Simulation summary

Calculations on Li2PbSnS2Se2 (space group P2) (+0.75% biaxial strain in the (001) plane) with HSE06 yield a longest distance from S to its first shell of neighbours of 2.489 Å and a strain normal to the (001) plane of -0.679 %.

Calculations on SnPt4S10 (space group C2/m) (at 3 GPa) with r²SCAN+D3(BJ) yield a longest distance from S to its first shell of neighbours of 2.538 Å and a change in volume of -7.941 %.

With r²SCAN+D3(BJ), we obtain for Ta5S8 (space group C2/m) (+2.4% biaxial strain in the (100) plane) a longest distance from S to its first shell of neighbours of 2.545 Å and a strain normal to the (100) plane of -1.351 %.

With r2SCAN, we obtain for V5Se2S2 (space group C2/m) (+1.2% biaxial strain in the (001) plane) a longest distance from S to its first shell of neighbours of 2.496 Å and a strain normal to the (001) plane of -0.785 %.

Calculations on C16H10HgN4S4 (space group C2) (-1.6% biaxial strain in the (001) plane) with HSE06+D3 yield a longest distance from S to its first shell of neighbours of 1.721 Å.

With r2SCAN, we obtain for Cu2B2S3Se (space group Pc) (-1.5% uniaxial strain along [100]) a longest distance from S to its first shell of neighbours of 1.981 Å and a mean transverse strain of 0.394 %.

With r2SCAN, we obtain for Li2CuSbS4 (space group Pc) (+2% biaxial strain in the (001) plane) a longest distance from S to its first shell of neighbours of 2.504 Å and a strain normal to the (001) plane of -1.629 %.

Calculations on ordered Mg0.5Zn0.5S (space group Pmc21) (-1.2% uniaxial strain along [010]) with HSE06 yield a longest distance from S to its first shell of neighbours of 2.450 Å and a mean transverse strain of 0.392 %.

Calculations on Cu4In2Al2S6TeSe (space group P1) (at 1.5 GPa) with HSE06 yield a longest distance from S to its first shell of neighbours of 2.489 Å and a change in volume of -2.110 %.

Calculations on WNb3S7Te (space group Pm) (at 3 GPa) with r²SCAN+rVV10 yield a longest distance from S to its first shell of neighbours of 2.483 Å and a change in volume of -5.556 %.

With r2SCAN, we obtain for Zn4SSe3 (space group Amm2) (-1% uniaxial strain along [010]) a longest distance from S to its first shell of neighbours of 2.377 Å and a mean transverse strain of 0.281 %.

With HSE06, we obtain for Cd3Hg2S5 (space group Imm2) a longest distance from S to its first shell of neighbours of 2.566 Å.

With r²SCAN+D3(BJ), we obtain for W2ReS4Se2 (space group Cm) (at 2 GPa) a longest distance from S to its first shell of neighbours of 2.407 Å and a change in volume of -3.908 %.

With r2SCAN, we obtain for Sn8S4SeTe3 (space group C2/m) (-1% uniaxial strain along [001]) a longest distance from S to its first shell of neighbours of 3.129 Å and a mean transverse strain of 0.336 %.

With r²SCAN+D3(BJ), we obtain for C10H4Cl5NO2S (space group P-1) (-2% uniaxial strain along [001]) a longest distance from S to its first shell of neighbours of 1.775 Å and a mean transverse strain of 0.877 %.

With PBEsol, we obtain for K4Ag3AuZr2S8 (space group C2) (+0.8% uniaxial strain along [001]) a longest distance from S to its first shell of neighbours of 2.550 Å and a mean transverse strain of -0.259 %.

With r²SCAN+D3(BJ), we obtain for cyclododecasulfur (S) (+2.4% biaxial strain in the (010) plane) a longest distance from S to its first shell of neighbours of 2.053 Å and a strain normal to the (010) plane of -0.773 %.

With HSE06, we obtain for Mg2ZnHgSSe3 (space group Pm) (at 4 GPa) a longest distance from S to its first shell of neighbours of 2.528 Å and a change in volume of -6.151 %.

With r²SCAN+D3(BJ), we obtain for ScHSSe (space group Cmc21) (+2% biaxial strain in the (010) plane) a longest distance from S to its first shell of neighbours of 2.624 Å and a strain normal to the (010) plane of -1.720 %.

Calculations on Cd4HgS4Te (space group Cm) (-0.8% biaxial strain in the (001) plane) with HSE06 yield a longest distance from S to its first shell of neighbours of 2.574 Å and a strain normal to the (001) plane of 0.993 %.

With HSE06+D3, we obtain for C8H6N2O2S4 (space group P-1) a longest distance from S to its first shell of neighbours of 1.743 Å.

Calculations on C14H12O8S4 (space group P-1) (at 3 GPa) with r²SCAN+D3(BJ) yield a longest distance from S to its first shell of neighbours of 1.752 Å and a change in volume of -15.30 %.

Calculations on RbKH2S2O6 (space group P1) with HSE06 yield a longest distance from S to its first shell of neighbours of 1.622 Å.

With HSE06+D3, we obtain for C6Al2Cl10N2S4 (space group P-1) (+2% uniaxial strain along [001]) a longest distance from S to its first shell of neighbours of 1.704 Å.

With HSE06+D3, we obtain for C10H8N2S2 (space group P21/c) (at 4.5 GPa) a longest distance from S to its first shell of neighbours of 1.730 Å and a change in volume of -18.92 %.

With r²SCAN+D3(BJ), we obtain for TaNb2MoS8 (space group Pmm2) (-0.5% uniaxial strain along [100]) a longest distance from S to its first shell of neighbours of 2.477 Å and a mean transverse strain of 0.082 %.

Calculations on Fe4Sb4Se3S (space group P1) (at 10 GPa) with r2SCAN yield a longest distance from S to its first shell of neighbours of 2.242 Å and a change in volume of -6.774 %.

Calculations on PSF3 (space group Pmn21) (at 6 GPa) with HSE06+D3 yield a longest distance from S to its first shell of neighbours of 1.848 Å and a change in volume of -27.60 %.

With r²SCAN+D3(BJ), we obtain for C12H24MnN6O2S4 (space group P21/c) (at 2 GPa) a longest distance from S to its first shell of neighbours of 1.629 Å and a change in volume of -9.566 %.

Calculations on P4S9 (space group P21/c) (-2% uniaxial strain along [100]) with r²SCAN+D3(BJ) yield a longest distance from S to its first shell of neighbours of 2.118 Å.

With r²SCAN+D3(BJ), we obtain for ordered WSe1.25S0.75 (space group Cm) (+1.5% uniaxial strain along [010]) a longest distance from S to its first shell of neighbours of 2.418 Å and a mean transverse strain of -0.282 %.

Calculations on Ti3ZrS3Se5 (space group Cm) (at 4 GPa) with r²SCAN+D3(BJ) yield a longest distance from S to its first shell of neighbours of 2.499 Å and a change in volume of -8.247 %.